First-principles data

We ran r2SCAN+rVV10 + harmonic transition-state theory on rescaled rev-vdW-DF2 geometries and vibrations on inward migration of F at the Al$_{3}$Ti(110) surface with Al termination (1.4 F nm⁻², initial state: lowest-energy site ≤ 2.15 Å deep, final state: lowest-energy site 2.15–5 Å deep) (remark: not checked against measurements) and found that its log₁₀(k/s⁻¹) at 200 °C is 8.8, its log₁₀(k/s⁻¹) at 300 °C is 9.5 and its log₁₀(k/s⁻¹) at 400 °C is 9.9. When a Zn atom (bonded to 4 O at 1.87 to 2.11 Å) in amorphous Ga-Zn-O with Ga:Zn = 1:5 (quenched sample no. 5, free of defects) is calculated with HSE06 on r2SCAN geometries (remark: such values missed their lab check; a learned potential made the glass), the ⁶⁷Zn quadrupolar coupling constant C_Q is 24.9 MHz. We ran HSE06//r2SCAN+rVV10 on hydroxylated (001)-oriented monoclinic ZrO$_{2}$ with 7.5 bridging OH nm⁻², plus 3.7 adsorbed HF nm⁻² (1.07 nm² surface cell) and found that its ΔE$_{vac}$ vs. the unmodified surface (referenced to the potential deep in the slab) is 0.33 eV. When a free-standing (100) film of 6 cation layers cut from body-centred tetragonal (P42/mnm) ZnO (Miller indices referred to a 5.5 × 5.5 × 3.3 Å cell, 2×1 surface cell, 2 HF adsorbed per 36 Å² cell on each surface) is calculated with PBEsol on r2SCAN+rVV10 geometries (remark: not checked against measurements), the surface energy per unit area (mean of both faces, relative to the crystal and free HF at 0 K) is -0.29 J/m², the energy relative to bulk wurtzite (P63mc) and isolated HF at 0 K is 7.6 meV per cation, the polymorph energy of the parent crystal versus bulk wurtzite (P63mc) is 61.9 meV per cation and the mean HF uptake energy per molecule, relative to the adsorbate-free film (negative if downhill) is -1.078 eV.